Simulation summary

gas-phase reaction vtms → Si(CH2)(CH3)(CHCH2) + CH4, vtms: vinyltrimethylsilane, SiC5H12 / CCSD(T)//PBE0-D3(BJ) (remark: not checked against measurements) / enthalpy of reaction at 298 K: 201.5 kJ/mol